DFT results

- zinc-blende GeSi (F-43m, no. 216): HSE06+D3 formation energy per atom 0.02 eV per atom
- Sn3Co4Ge3Te6 (R-3, no. 148): DFT-r2SCAN theoretical density 7.32 g/cm³, energy above the convex hull of competing phases 17 meV per atom, cohesion energy 3.54 eV per atom
- RhCuAl2 (Fm-3m): DFT-r2SCAN theoretical density 6.96 g/cm³, energy above the convex hull of competing phases 80 meV per atom, cohesion energy 4.80 eV per atom, density of states at the Fermi level 0.33 per eV per atom
- Sc2KTe3 (P-3m1, no. 164), spin-orbit: if heavy: the Boltzmann equation for a metal (on r2SCAN's electron-phonon coupling, with PBEsol's spin-orbit correction) phonon contribution to the electrical resistivity at 300 K at the r2SCAN level, with any spin-orbit coupling (SOC) correction included 76.38 μΩ·cm, phonon contribution to the resistivity at T = 300 K along the best-conducting axis 52.45 μΩ·cm, ratio of the largest to the smallest principal resistivity 16.68, electron λ_mfp (300 K, r2SCAN, any SOC correction applied) 4.7 nm, r2SCAN Drude scattering time τ of electrons at 300 K, including any SOC correction 10.5 fs, r2SCAN resistivity of a square wire of width 8 nm at 300 K, including any spin-orbit correction 72.0 μΩ·cm
- CuSi2O5 (Pnnm, no. 58): DFT-r2SCAN mean atomic volume 13.6 Å³ per atom
- URaO4 (Pbcm, no. 57): r2SCAN+U theoretical density 8.62 g/cm³, energy above the convex hull of competing phases -68 meV per atom
- HfMg2N2 (R-3m, no. 166), spin-orbit: if heavy: the Boltzmann equation for a metal (on r2SCAN's electron-phonon coupling, with PBEsol's spin-orbit correction) electron-phonon resistivity ρe-ph at T = 300 K 13.34 μΩ·cm, ρph(300 K) along the best-conducting direction (r2SCAN, SOC-corrected where applicable) 9.77 μΩ·cm, maximum-to-minimum directional resistivity ratio from r2SCAN with any spin-orbit coupling correction 5.07, electron λ_mfp (300 K, r2SCAN, any SOC correction applied) 27.1 nm, r2SCAN Drude scattering time τ of electrons at 300 K, including any SOC correction 32.5 fs, r2SCAN resistivity of a square wire of width 8 nm at 300 K, including any spin-orbit correction 28.5 μΩ·cm
- Hf5Sc2O13 (R3, no. 146): DFT-r2SCAN mean atomic volume 11.3 Å³ per atom